DFT results

With optB88-vdW, we obtain for a (010) slab of MoTaW$_4$ (space group No. 11) (8.9 Å film) (remark: doubtful: it includes the strain energy of another functional's geometry) a specific surface energy of 3.26 J/m^2.

With PBEsol+DMFT, we obtain for FeGa$_4$Ru$_3$ (space group No. 123) a calculated band-gap energy of 0.00 eV.

Calculations on Li$_{i}^{0}$ in CuIn$_5$Se$_8$ (space group No. 5) (28-atom cell, from the pure elements) with HSE06 hybrid DFT (remark: doubtful: it includes the strain energy of another functional's geometry) yield a defect formation enthalpy ΔH$_f$ of -0.04 eV.

With r²SCAN+D3(BJ), we obtain for a neutral S interstitial in H8CdC4N6S4 (space group P-1) (46-atom cell, from the pure elements) a defect formation enthalpy ΔH$_f$ of 1.31 eV.

With HSE12s, we obtain for the (110) surface of Ag2GeS2Se (space group Cmc21) (6.0 Å film) a calculated band-gap energy of 2.80 eV.

With PET-OMat-S (machine-learned potential), we obtain for HfMg$_3$N$_6$Zr$_2$ (space group No. 12) a G$_H$ of 122.4 GPa, a Young's modulus (Voigt–Reuss–Hill average) of 297.7 GPa, a highest Gamma-point phonon wavenumber of the calculated cell of 628.1 cm-1, an energy of mixing ΔE$_{mix}$ (reference states: MgHfN$_2$ and MgZrN$_2$, both in space group R-3m) of 0.633 meV/atom, a Poisson's ratio (Voigt–Reuss–Hill average) of 0.216 and a polycrystalline longitudinal sound velocity of 7.372 km/s.

With DFT (PBEsol), we obtain for Li4Hf3TiRh4Pb4 (space group P-43m) (remark: doubtful) a directionally averaged hole effective mass (harmonic mean) of 0.656 m_0.

Calculations on Sr$_{Rb}$ in F$_6$InLiRb$_2$ (space group No. 225) (1 in 8) with DFT (PBEsol) (remark: doubtful) yield a total magnetic moment per cell of 0.340 μB and a maximum local spin moment of 0.015 μB.

With HSE06 hybrid DFT, we obtain for a neutral N vacancy (next to 1 Ge and 3 Zr) in Zr3Ge2SiN8 (space group Imm2) (28-atom cell) (remark: doubtful) a total magnetic moment per cell of 0.498 μB and a maximum local spin moment of 0.104 μB.

Calculations on CoCuNi$_2$Pt (space group No. 5) with PET-OMat-S (machine-learned potential) yield an atomic volume of 12.1 Å³ per atom.

Calculations on the (010) surface of VHf3NbC5 (space group Imm2) (9.0 Å film) with rev-vdW-DF2 (remark: doubtful: it includes the strain energy of another functional's geometry) yield a specific surface energy of 1.93 J/m^2.

With r2SCAN meta-GGA, we obtain for HgIn$_9$Ti$_4$ (space group No. 6) (far pair) (remark: doubtful: the average over energy may be far from the value at the Fermi level itself, and can even change the other way) a density of states within about 0.4 eV of the Fermi energy of 0.674 states/eV per atom.

With r2SCAN meta-GGA, we obtain for Ga$_{Si}^{0}$ (site 3 of 3) in GaPt$_3$Si$_4$Sr$_2$ (space group No. 115) (30-atom cell) a mean outward NN displacement Δr around the defect of 0.153 angstrom and a largest atomic shift in the host crystal of 0.268 angstrom.

Calculations on the (110) surface of Ta3NbMo2 (space group P4/mmm) (9.1 Å film) with r²SCAN+SOC (remark: doubtful: it includes the strain energy of another functional's geometry) yield a specific surface energy of 2.68 J/m^2.

With DFT (PBEsol), we obtain for Si$_{C}$ (site 3 of 3) in C$_3$Cu$_2$S$_3$ (space group No. 2) (16.7% Si) a density of states within about 0.4 eV of the Fermi energy of 0.253 states/eV per atom.

Calculations on Hg$_2$Te$_5$Zn$_3$ (space group No. 160) with HSE06 hybrid DFT yield a formation energy per atom of -0.46 eV atom⁻¹.

Calculations on Pb$_{In}$ (6-fold site) in In$_7$Sn$_3$ (space group No. 186) (1 in 28) with BEEF-vdW (remark: doubtful: it includes the strain energy of another functional's geometry) yield a substitution energy E$_{sub}$ of 0.08 eV.

Calculations on TaIrCo (space group P63/mmc) with DFT (PBEsol) yield a formation energy per atom of -0.48 eV atom⁻¹.

With HSE06 hybrid DFT, we obtain for STeY$_2$ (space group No. 194) (remark: doubtful: it includes the strain energy of another functional's geometry) a formation energy per atom of -1.93 eV atom⁻¹.

With r2SCAN meta-GGA, we obtain for Sb$_{As}$ (site 4 of 5) in AlAs$_5$Ga$_5$P (space group No. 8) (1 in 20) a calculated largest eigenvalue gap in the neighborhood of the Fermi level of 1.234 eV and a calculated E$_{LUMO}$ − E$_{HOMO}$ of 1.234 eV.

Calculations on a (001) slab of BiNiSe (space group No. 198) (9.2 Å film) with optB86b-vdW yield a workfunction of 4.47 eV.

Calculations on AgMn$_2$Se$_4$Sn (space group No. 121) with PBEsol+DMFT yield a largest screened d-shell local moment in the paramagnetic phase of 4.264 μB and a largest instantaneous d-shell magnetic moment of 4.328 μB.

Calculations on V$_{Ni}^{0}$ (next to 4 Fe, 4 Ni and 4 Pt) in Fe$_2$Ni$_3$Pt$_3$ (space group No. 98) (32-atom cell, from the pure elements) with HSE06 hybrid DFT (remark: doubtful: it includes the strain energy of another functional's geometry) yield a defect formation enthalpy ΔH$_f$ of 1.53 eV.

With HISS, we obtain for a (100) slab of Al$_5$W$_2$ (space group No. 127) (13.7 Å film) (remark: doubtful) a density of states within about 0.2 eV of the Fermi energy of 0.348 states/eV per atom.

With PBEsol+D3, we obtain for Sb substituting for Se in KBiSeTe (space group R3m) (1 in 7) (remark: doubtful: it includes the strain energy of another functional's geometry) a substitution energy E$_{sub}$ of 2.26 eV.

Calculations on In$_{Si}$ in monoclinic Cu$_2$S$_3$Si (1 in 6) with PET-OMat-S (machine-learned potential) yield a substitution energy E$_{sub}$ of 0.09 eV.

Calculations on a neutral Sn vacancy in Ba2SnBi2 (space group P4/mbm) (30-atom cell) with r2SCAN meta-GGA yield a mean outward NN displacement Δr around the defect of -0.076 angstrom and a largest atomic shift in the host crystal of 0.142 angstrom.

With DFT-LDA, we obtain for As$_2$Cd$_2$PSbSi$_2$ (space group No. 5) (remark: doubtful: it includes the strain energy of another functional's geometry) an energy of mixing ΔE$_{mix}$ (reference states: CdSiPAs and CdSiSbAs, both in space group I212121) of 0.581 meV/atom.

Calculations on the (110) surface of SrNiSi (space group P213) (8.8 Å film) with DFT (PBEsol) yield a workfunction of 2.47 eV.

Calculations on Y$_{i}^{0}$ in InS$_2$Y$_4$ (space group No. 11) (28-atom cell) with r2SCAN meta-GGA yield a density of states within about 0.4 eV of the Fermi energy of 0.595 states/eV per atom.

Calculations on Cu$_{Ga}^{0}$ in CuGa$_2$LaZn (space group No. 119) (25-atom cell) with r2SCAN meta-GGA yield a mean outward NN displacement Δr around the defect of -0.049 angstrom and a largest atomic shift in the host crystal of 0.122 angstrom.

With DFT (PBEsol), we obtain for HfN$_4$Nb$_2$V (space group No. 156) a calculated band-gap energy of 0.00 eV.